Simulation summary

| compound | space group | method | remark | result |
|---|---|---|---|---|
| Sr2RuRhSi2 | P-4m2, No. 115 | DFT-r2SCAN | doubtful: it relaxed to a cell whose proportions differ from the given one's by over 8% | elastic tensor component C33 22.87 GPa; elastic tensor component C44 19.30 GPa; Poisson's ratio from the Hill-averaged bulk and shear moduli 0.168 |
| Y3CuAl5 | P-62m, No. 189 | DFT-PBEsol | - | elastic tensor component C33 134.5 GPa; elastic tensor component C44 86.24 GPa; Poisson's ratio from the Hill-averaged bulk and shear moduli 0.222; longitudinal acoustic velocity (polycrystalline average) 6.074 km s⁻¹; isotropic aggregate VS 3.631 km s⁻¹; Debye temperature derived from elastic moduli 442.1 K |